Computed values

CsCl-type RuAl with a Σ13 (431)[$\bar{1}$11] symmetric tilt grain boundary; RPBE (remark: not checked against measurements); work of separation: 3.11 J/m^2
gas-phase dissociative ionization e⁻ + BCl2(OMe) → BCl(OMe)⁺ + Cl + 2 e⁻; PBE0-D3(BJ)//ωB97X-D3(BJ) (remark: not checked against measurements); E$_{th}$ (thermochemical, 0 K): 11.75 eV